Calculated properties

Calculations on Nd2MgGeO6 (010) (space group P21/c) (against: GaAs) with HSE06, as a correction to r2SCAN (remark: 4f levels left out) yield an IP (HSE06) of 7.71 eV and an electron affinity χ calculated with HSE06 of 1.11 eV.
With HSE06, as a correction to r2SCAN, we obtain for the (001) surface of GaTaO4 (space group C2/m) (against: SiC) an IP (HSE06) of 8.23 eV and an electron affinity χ calculated with HSE06 of 2.38 eV.